r2SCAN+rVV10//rev-vdW-DF2 gives the reaction cyclo[C(CH3)CH2CH2CHCH]* → MeCpH* + H* on Al/Sc-terminated Al3Sc(111) (MeCpH: 1-methylcyclopentadiene) (remark: not checked against measurements) an energy of reaction with all species adsorbed separately of -0.15 eV.